Simulation summary

LAK on r²SCAN geometries run on amorphous InGaZnO4 (cooled at 3 K/ps), O atom (bonded to 3 Ga at 1.89 to 1.92 Å), defect-free, quenched sample 1 (remark: such values missed their lab check; a learned potential made the glass) finished: electric quadrupole coupling constant C_Q of the O-17 nucleus = 5.05 MHz